Computed values

formula; space group; system; experimental value; functional; remark; result
C2H12Ga2N2; No. 14; shear strain of +2.25% between the [001] and [010] directions; -; DD-r2SCANH; -; calculated band gap 7.82 eV
Al3 Ga5 Se5 Te3; No. 156; 2 GPa; -; r2SCAN+D3(BJ); -; calculated smallest direct gap 1.048 eV
Co2Cu3Fe3; Pm; -; -; PBEsol; -; formation energy 0.12 eV per atom
C6HF5O; No. 9; -; -; r2SCAN+D3(BJ); -; electron effective mass 0.65 electron masses
Bi1 Cu1 Sn1; No. 166; 1.5 GPa; -; LDA; -; volume 22.8 Å³ per atom
rhombohedral Lu6MoO12; No. 148; -; -; r2SCANh; -; calculated smallest direct gap 3.371 eV
calcium thiogallate; No. 87; -; CaGa2S4 (orthorhombic, Fddd): band gap 4.2 eV; r2SCAN; -; calculated band gap 3.40 eV
Br5 Rb2 S1 Ta1; No. 107; with the lattice vectors of Cs2TaSBr5; -; EV93; doubtful; hole mass (harmonic mean over directions) 1.902 m_e
KHCl2; I4/mcm; -; -; r2SCAN+rVV10; doubtful; hole mass (harmonic mean over directions) 1.338 m_e
Cd4 Mg1 Se8 Zn3; No. 156; with the lattice vectors of MgCd4Zn3S8; -; r2SCAN; -; calculated band gap 1.45 eV
Ba1 Cu1 Ni1 O5 Y1; No. 99; -; -; LDA; doubtful: it includes the strain energy of another functional's geometry; formation energy -2.29 eV per atom
L12 Fe3Ga; -; uniaxially strained by -1.5% along [111]; unstrained Fe3Ga (Fm-3m): ordered moment 2.18 μB (for Fe, 298 K, site D); PBEsol+SOC; -; "density of states within about 0.2 eV of the Fermi level 0.572 states/eV per atom; largest spin moment on one atom 2.290 μB; largest orbital moment on one atom, in size 0.059 μB"
Ga2 Mn1 Ni3; No. 164; ↑↑↓ spin order; -; PBEsol; -; "density of states within about 0.4 eV of the Fermi level 0.628 states/eV per atom; spin polarisation near the Fermi level -9.82 %; largest spin moment on one atom 3.285 μB"
β-cristobalite silica; No. 122; -; SiO2 (amorphous, fused quartz): shear modulus 31 GPa (293 K), Young's modulus 72.4 GPa; PBEsol; -; "shear modulus (Hill average) 28.37 GPa; Young's modulus (Hill average) 59.23 GPa; elastic constant C11 81.98 GPa; elastic constant C12 -41.78 GPa; elastic constant C13 13.00 GPa"
Mg4 O8 Pb1 Si1; No. 156; -; -; PBEsol; -; median energy of the optical transitions 8.304 eV
Bi1 F6 Ti1; No. 148; -; -; r2SCAN; -; "density 4.975 g/cm³; mean distance to the nearest neighbour 2.013 Å; shortest distance from Bi to its first shell of neighbours 2.279 Å; longest distance from Bi to its first shell of neighbours 2.279 Å"
Co3 Cr1 V4; No. 123; -; -; PBEsol; -; magnetic moment 0.57 μB per atom
Nb1 Ni2 Ti1 Zn2; No. 164; -; -; LDA (VWN); -; calculated band gap 0.00 eV
C1 Cl2 Er2; No. 164; -; -; mBEEF; doubtful: it includes the strain energy of another functional's geometry; formation energy -1.54 eV per atom
Mn2Au10AlIn; I4/mmm; spins ferromagnetic; -; r2SCAN; -; volume 18.5 Å³ per atom
Mg2 Rb4 Si1 Sn1; No. 38; -; -; r2SCAN; -; electron effective mass 0.15 electron masses
Al1 Bi2 O6 Ru1; No. 148; +0.5% biaxial strain parallel to (0001); -; r2SCAN; -; "density of states within about 0.2 eV of the Fermi level 0.418 states/eV per atom; spin polarisation near the Fermi level -99.94 %; largest spin moment on one atom 0.753 μB; energy relative to the unstrained cell 0.636 meV/atom; mean in-plane stress, positive in tension 1.997 GPa"
Li1 Na1 Nb2 Se4; No. 164; -; -; r2SCAN; -; electron effective mass 0.58 electron masses
Hg2 Mn2 S1 Te3; No. 160; -; -; HSE06; not the ground state; largest spin moment on one atom 4.507 μB